compound  space group  case  functional  result
LaZnGe  P63/mmc  on the lattice of CaZnGe  DFT-PBEsol  second-order elastic constant C33 98.82 GPa; second-order elastic constant C44 71.10 GPa; Voigt-Reuss-Hill Poisson ratio ν_VRH 0.265; longitudinal sound velocity v_l (polycrystalline) 4.826 km s⁻¹; speed of sound (shear waves, polycrystal) 2.729 km s⁻¹; Θ_D (elastic) 327.7 K
In2Al4As5Sb  P3m1  -  DFT-r2SCAN  second-order elastic constant C33 139.9 GPa; second-order elastic constant C44 29.22 GPa; Voigt-Reuss-Hill Poisson ratio ν_VRH 0.268; Vickers hardness (empirical model) 5.395 GPa; longitudinal sound velocity v_l (polycrystalline) 5.014 km s⁻¹; speed of sound (shear waves, polycrystal) 2.823 km s⁻¹
TiNb2AlC2  P63/mmc  -  DFT-PBEsol  second-order elastic constant C33 339.2 GPa; second-order elastic constant C44 156.2 GPa; Voigt-Reuss-Hill Poisson ratio ν_VRH 0.228; longitudinal sound velocity v_l (polycrystalline) 7.879 km s⁻¹; speed of sound (shear waves, polycrystal) 4.677 km s⁻¹; Θ_D (elastic) 658.8 K
Ba3Mg2Cu2As4  P-3m1  on the lattice of Ba3Mg2Cu2Sb4  DFT-r2SCAN  second-order elastic constant C33 59.76 GPa; second-order elastic constant C44 20.56 GPa; Voigt-Reuss-Hill Poisson ratio ν_VRH 0.350
BaSrPBr  R3m  -  DFT-r2SCAN  second-order elastic constant C33 44.75 GPa; second-order elastic constant C44 18.37 GPa; Voigt-Reuss-Hill Poisson ratio ν_VRH 0.252; longitudinal sound velocity v_l (polycrystalline) 3.709 km s⁻¹; speed of sound (shear waves, polycrystal) 2.135 km s⁻¹; Θ_D (elastic) 216.4 K
NbIr2Al5  I4/mmm  -  DFT-HSE06  second-order elastic constant C33 268.0 GPa; second-order elastic constant C44 105.8 GPa; Voigt-Reuss-Hill Poisson ratio ν_VRH 0.229; longitudinal sound velocity v_l (polycrystalline) 6.105 km s⁻¹; speed of sound (shear waves, polycrystal) 3.621 km s⁻¹; Θ_D (elastic) 485.9 K
Mg3BeN2O  P4/mmm  -  DFT-HSE06  second-order elastic constant C33 341.0 GPa; second-order elastic constant C44 45.33 GPa; Voigt-Reuss-Hill Poisson ratio ν_VRH 0.269; longitudinal sound velocity v_l (polycrystalline) 9.007 km s⁻¹; speed of sound (shear waves, polycrystal) 5.066 km s⁻¹; Θ_D (elastic) 774.1 K
Hf2Co3Si  P63/mmc  -  DFT-HSE06  second-order elastic constant C33 397.5 GPa; second-order elastic constant C44 51.17 GPa; Voigt-Reuss-Hill Poisson ratio ν_VRH 0.301; longitudinal sound velocity v_l (polycrystalline) 5.324 km s⁻¹; speed of sound (shear waves, polycrystal) 2.841 km s⁻¹; Θ_D (elastic) 398.5 K
PdPtLiZn  I4/mmm  -  DFT-HSE06  second-order elastic constant C33 198.6 GPa; second-order elastic constant C44 69.99 GPa; Voigt-Reuss-Hill Poisson ratio ν_VRH 0.296; longitudinal sound velocity v_l (polycrystalline) 4.184 km s⁻¹; speed of sound (shear waves, polycrystal) 2.254 km s⁻¹; Θ_D (elastic) 314.6 K
Ti6RuRh  I4/mmm  on the lattice of Zr6RuRh  DFT-HSE06  second-order elastic constant C33 85.50 GPa; second-order elastic constant C44 31.26 GPa; Voigt-Reuss-Hill Poisson ratio ν_VRH 0.172; longitudinal sound velocity v_l (polycrystalline) 4.476 km s⁻¹; speed of sound (shear waves, polycrystal) 2.817 km s⁻¹; Θ_D (elastic) 339.7 K
Zr3NbIn2C2  P3m1  -  DFT-PBEsol  second-order elastic constant C33 234.6 GPa; second-order elastic constant C44 90.41 GPa; Voigt-Reuss-Hill Poisson ratio ν_VRH 0.238; longitudinal sound velocity v_l (polycrystalline) 5.764 km s⁻¹; speed of sound (shear waves, polycrystal) 3.380 km s⁻¹; Θ_D (elastic) 431.8 K
MgCdRh8Zn4Sn2  I4/mmm  -  DFT-r2SCAN  second-order elastic constant C33 249.0 GPa; second-order elastic constant C44 96.02 GPa; Voigt-Reuss-Hill Poisson ratio ν_VRH 0.308; longitudinal sound velocity v_l (polycrystalline) 5.211 km s⁻¹; speed of sound (shear waves, polycrystal) 2.744 km s⁻¹; Θ_D (elastic) 373.4 K
Rh5GaP  P4/mmm  -  DFT-PBEsol  second-order elastic constant C33 345.4 GPa; second-order elastic constant C44 99.53 GPa; Voigt-Reuss-Hill Poisson ratio ν_VRH 0.333; longitudinal sound velocity v_l (polycrystalline) 5.895 km s⁻¹; speed of sound (shear waves, polycrystal) 2.953 km s⁻¹; Θ_D (elastic) 411.7 K
W5Mn3  I4/mmm  on the lattice of Fe5Mn3  DFT-PBEsol  second-order elastic constant C33 1056 GPa; second-order elastic constant C44 258.7 GPa; Voigt-Reuss-Hill Poisson ratio ν_VRH 0.368; longitudinal sound velocity v_l (polycrystalline) 7.222 km s⁻¹; speed of sound (shear waves, polycrystal) 3.300 km s⁻¹; Θ_D (elastic) 502.7 K
Hf5C4O  R-3m  on the lattice of Ti5C4O  DFT-r2SCAN  second-order elastic constant C33 758.7 GPa; second-order elastic constant C44 355.5 GPa; Voigt-Reuss-Hill Poisson ratio ν_VRH 0.266; longitudinal sound velocity v_l (polycrystalline) 7.470 km s⁻¹; speed of sound (shear waves, polycrystal) 4.216 km s⁻¹; Θ_D (elastic) 645.8 K
MgRu2CoC  P4/mmm  -  DFT-PBEsol  second-order elastic constant C33 412.1 GPa; second-order elastic constant C44 114.5 GPa; Voigt-Reuss-Hill Poisson ratio ν_VRH 0.261; longitudinal sound velocity v_l (polycrystalline) 7.115 km s⁻¹; speed of sound (shear waves, polycrystal) 4.047 km s⁻¹; Θ_D (elastic) 584.4 K